Computed values

According to MS0, a MnMoNbTa(110) slab (P4mm) (film thickness 11.0 Å) (remark: doubtful: the cells may be in different spin or electronic states, so their differences needn't come from the stated change) has a WF of 4.5 eV.
At the r2SCAN level, the (101) surface of La5Cu4Zn (P4/mmm) (14.1 Å film) shows a density of states within about 0.2 eV of the Fermi energy of 0.799 states/eV per atom.
At the mBEEF level, GaLa (C2/c) shows a density of states within about 0.4 eV of the Fermi energy of 0.906 states/eV per atom.
According to mBEEF, a (110) film of MgScAu2 (about 9 Å thick, with Ag for the outermost Au) has a density of states within about 0.2 eV of the Fermi energy of 0.536 states/eV per atom.